First-principles data

r2SCAN+rVV10//rev-vdW-DF2 run on atomic H adsorbed on Ru(0001) precovered with 5.9 N per nm², 1.02 nm² cell (remark: the same calculation in rev-vdW-DF2 missed its lab check on clean surfaces) finished: formation energy (against H2(g)) = -0.54 eV, change in adsorption energy from the clean surface (positive if weaker) = 0.19 eV
RPBE//rev-vdW-DF2 run on Rh(CO) adsorbed on Al/Rh-terminated RhAl(110) (remark: the same calculation in rev-vdW-DF2 missed its lab check) finished: formation energy (against Rh(s), CH4(g), H2O(g) and H2(g)) = 1.80 eV
RPBE//rev-vdW-DF2 run on WCp2 adsorbed on W(110) (remark: the same calculation in rev-vdW-DF2 missed its lab check) finished: formation energy (against W(s), CH4(g) and H2(g)) = 11.59 eV
RPBE//rev-vdW-DF2 run on Ti(N(CH3)2)Cl2 adsorbed on Si-terminated C54-TiSi2(111) precovered with 17.6 Si per nm², cell cross-section 1.36 nm^2 (remark: the same calculation in rev-vdW-DF2 missed its lab check on clean surfaces; the surface itself rearranges; the layer rearranges into a lower form than its reference; the layer has a lower arrangement that the search missed; the search may have missed a lower arrangement of the layer) finished: formation energy (against Ti(s), CH4(g), NH3(g), HCl(g) and H2(g)) = -1.01 eV, change in adsorption energy from the clean surface (positive if weaker) = 0.04 eV
rev-vdW-DF2 run on Si-terminated PtSi(011) slab (axes b < a < c) carrying adsorbed CH2N (remark: this method missed its lab check) finished: formation energy (against CH4(g), NH3(g) and H2(g)) = 1.27 eV
rev-vdW-DF2 run on cyclo[CH2CHCHCHCHCH] on Si-terminated tetragonal WSi2(112) (remark: this method missed its lab check) finished: formation energy (against CH4(g) and H2(g)) = 5.02 eV
r2SCAN run on a-InGaZnO (In:Ga:Zn = 2:1:3) with one O atom replaced by F, O site, original bond lengths Ga–O 1.86 Å, Zn–O 1.99 and 2.07 Å, In–O 2.24 Å, E_F at the CBM, referenced to ½F2 and ½O2 (remark: a learned potential made the glass; not checked against measurements; one site in one model) finished: formation energy (charge +1) = -0.41 eV, formation energy (charge -1) = 1.24 eV
r2SCAN run on H interstitial near the m-HfO2(001)/a-SiO2 interface, 5.6 Å into the monoclinic HfO2 from interface 2, bonded to 1 O at charge +1, bonded to 3 Hf at charge -1, Fermi level at the VBM of monoclinic HfO2, against H2 molecules (remark: one site in one model; the H stays a proton, with its electrons on the stack's own atoms; not checked against measurements) finished: formation energy (charge 0) = 2.63 eV
r2SCAN+rVV10//rev-vdW-DF2 run on Ir(CH2CHCH2)(CO) adsorbed on Al/Ir-terminated IrAl(110) (remark: the same calculation in rev-vdW-DF2 missed its lab check) finished: formation energy (against Ir(s), CH4(g), H2O(g) and H2(g)) = 3.98 eV
r2SCAN+rVV10//rev-vdW-DF2 run on surface-bound MoCl2 on silicon-terminated tetragonal MoSi2(112) (remark: the same calculation in rev-vdW-DF2 missed its lab check) finished: formation energy (against Mo(s), HCl(g) and H2(g)) = -3.07 eV
r2SCAN run on interstitial O near the interface of SiO2 on Si(110), 0.3 Å into the Si from interface 1, bonded to 3 Si at charge +2, bonded to 2 Si at charge 0, Fermi level at the VBM of Si, against O2 molecules (remark: one site in one model; its depth differs with its charge; not checked against measurements) finished: formation energy (charge +2) = -2.24 eV, formation energy (charge +1) = -2.44 eV
rev-vdW-DF2 run on Ni(CO) on the Ni/Si-terminated NiSi(111) surface at an initial Si adatom coverage of 13.0 nm⁻², cell cross-section 1.16 nm^2 (remark: this method missed its lab check on clean surfaces) finished: formation energy (against Ni(s), CH4(g), H2O(g) and H2(g)) = 1.05 eV, change in adsorption energy from the clean surface (positive if weaker) = 0.66 eV
optB88-vdW//rev-vdW-DF2 run on Co(PF3)3 adsorbed on CoSi2(110) exposing both Co and Si atoms (remark: the same calculation in rev-vdW-DF2 missed its lab check) finished: formation energy (against Co(s), HF(g), PH3(g) and H2(g)) = -8.11 eV
r2SCAN+rVV10//rev-vdW-DF2 run on CH3CH2CH adsorbed on Si-terminated ZrSi2(021) (axes c < a < b) (remark: the same calculation in rev-vdW-DF2 missed its lab check) finished: formation energy (against CH4(g) and H2(g)) = 1.91 eV
HSE06 run on O_i in a-In-Ga-Zn-O (In:Ga:Zn = 1:4:1), at a site where it rests at charge 0 as a peroxide ion, with O bonded to Ga at 1.92 Å, Ga at 1.95 Å, and O bonded to Ga at 2.03 Å, Zn at 2.06 Å, Fermi level at the conduction band minimum, against ½O2 (remark: a learned potential made the glass; not checked against measurements, and a related check on crystals missed; a single hole may be bound too weakly; one site in one model) finished: formation energy (charge -1) = 0.10 eV
r2SCAN+rVV10//rev-vdW-DF2 run on SiClI2 adsorbed on the Si-terminated TaSi2(10-12) surface (remark: the same calculation in rev-vdW-DF2 missed its lab check) finished: formation energy (against HCl(g), SiH4(g), HI(g) and H2(g)) = -3.51 eV
DD-PBE0 run on substitutional F on the O site in amorphous In-Zn-O (In:Zn = 1:2), O site initially coordinated by four In (2.11, 2.13, 2.26, 2.32 Å), Fermi level at the CBM, chemical potentials from ½F2 and ½O2 (remark: a learned potential made the glass; not checked against measurements; one site in one model; includes a lasting rearrangement of the glass) finished: formation energy (charge +1) = -0.81 eV
HISS run on N on O's site in amorphous InGaZnO4 of low density (5.24 g/cm³), at an O site originally bonded to Ga at 1.81 Å, Ga at 1.86 Å, Zn at 2.00 Å, Fermi level at the conduction band minimum, against ½N2 and ½O2 (remark: a learned potential made the glass; not checked against measurements, and a related check on crystals missed; one site in one model) finished: formation energy (charge -1) = 4.31 eV
HSE06 run on O_i point defect near the interface of a-SiO2 on a-InGaZnO4, 3.2 Å into the amorphous InGaZnO4 from interface 2, bonded to 2 In + 1 O at charge +1, bonded to 3 In + 1 Zn at charge -2, Fermi level at the VBM of amorphous InGaZnO4, against O2 molecules (remark: one site in one model; not checked against measurements) finished: formation energy (charge -1) = 3.68 eV, formation energy (charge -2) = 5.27 eV
DD-PBE0 run on substitutional F on the O site in amorphous Ga-Zn-O (Ga:Zn = 1:2), O site originally coordinated by Ga (1.92 Å) and three Zn (1.96, 1.99, 2.09 Å), E_F at the CBM, referenced to ½F2 and ½O2 (remark: a learned potential made the glass; not checked against measurements; one site in one model; includes a lasting rearrangement of the glass) finished: formation energy (charge +1) = -0.25 eV
rev-vdW-DF2 run on Si-terminated IrSi(011) slab (axes b < a < c) carrying adsorbed Ir(CH2CHCH2) (remark: this method missed its lab check) finished: formation energy (against Ir(s), CH4(g) and H2(g)) = 2.35 eV
HISS run on self-trapped holes (a peroxide at charge +2) in amorphous Ga-Zn oxide (Ga:Zn = 5:1), on atoms within a few Å of an O site at the top of the valence band, originally bonded to Ga at 1.81 Å, Zn at 1.88 Å, Zn at 1.96 Å, Fermi level at the conduction band minimum, against the perfect film (remark: a learned potential made the glass; not checked against measurements, and a related check on crystals missed; a single hole may be bound too weakly; one site in one model) finished: formation energy (charge +1) = 3.07 eV
optB88-vdW//rev-vdW-DF2 run on Ti(CH3CH(CH3)O)3 adsorbed on Al-terminated γ-TiAl(110) (remark: the same calculation in rev-vdW-DF2 missed its lab check) finished: formation energy (against Ti(s), CH4(g), H2O(g) and H2(g)) = 0.05 eV
HSE06 run on missing oxygen atom in the amorphous Ga2O3 network, mean over 25 sites with 3 Ga around the O site, Fermi level at the conduction band minimum, against ½O2 (remark: a learned potential made the glass; not checked against measurements) finished: formation energy (charge +2) = 5.14 eV
rev-vdW-DF2 run on Ti(CH3CH(CH3)O)3 adsorbed on N/Ti-terminated TiN(100) (remark: this method missed its lab check) finished: formation energy (against Ti(s), CH4(g), H2O(g) and H2(g)) = 0.75 eV
rev-vdW-DF2 run on Co(iPr-dad) adsorbed on Al/Co-terminated CoAl(110), iPr-dad: 1,4-diisopropyl-1,4-diazabutadiene (remark: this method missed its lab check) finished: formation energy (against Co(s), CH4(g), NH3(g) and H2(g)) = 6.48 eV
r2SCAN+rVV10//rev-vdW-DF2 run on Ta atom adsorbed on the Al-terminated Al3Ta(110) surface (remark: the same calculation in rev-vdW-DF2 missed its lab check) finished: formation energy (against Ta(s)) = 2.41 eV
r2SCAN+rVV10//rev-vdW-DF2 run on Me-amd adsorbed on Si-terminated NiSi2(111), Me-amd: N,N'-dimethylacetamidinate (remark: the same calculation in rev-vdW-DF2 missed its lab check) finished: formation energy (against CH4(g), NH3(g) and H2(g)) = 3.48 eV
HSE06 run on a-InGaZnO (In:Ga:Zn = 1:1:2) with one O atom replaced by F, O site, pre-defect bonds 1.86/1.88 Å to Ga and 1.99 Å to Zn, E_F = E_C, vs. ½F2 and ½O2 (remark: a learned potential made the glass; not checked against measurements; one site in one model) finished: formation energy (charge +1) = -0.74 eV
optB88-vdW//rev-vdW-DF2 run on BH2 adsorbed on Mo(110) precovered with 8.9 Cl per nm², 1.12 nm² cell (remark: the same calculation in rev-vdW-DF2 missed its lab check on clean surfaces; the layer rearranges into a higher form than its reference, and a lower one may exist) finished: formation energy (against BH3(g) and H2(g)) = -1.01 eV, change in adsorption energy from the clean surface (positive if weaker) = 1.30 eV
rev-vdW-DF2 run on Rh(CH2CHCH)(CO)2 adsorption on Si-terminated MnP-type RhSi(011), axes ordered b < a < c (remark: this method missed its lab check) finished: formation energy (against Rh(s), CH4(g), H2O(g) and H2(g)) = 5.13 eV
rev-vdW-DF2 run on Nb(CH3O)3 adsorbed on the Si-terminated NbSi2(10-12) surface (remark: this method missed its lab check) finished: formation energy (against Nb(s), CH4(g), H2O(g) and H2(g)) = -0.36 eV